First-principles data

Crystal & Space group & Case & Functional & Remark & Result \\
\hline
WSTe & P$\bar{6}$m2 & +3.6% uniaxial deformation along [11$\bar{2}$0] & LDA (VWN) & doubtful: it includes the strain energy of another functional's geometry & E$_{strain}$ 18.00 meV/atom \\
ordered WS$_{0.75}$Se$_{1.25}$ & Cm & (100) in-plane biaxial strain of +0.75% & CHGNet 0.3.0+D3(BJ) (machine-learned potential) & - & E$_{strain}$ 1.300 meV/atom; average in-plane normal stress (+ tensile, − compressive) 1.593 GPa \\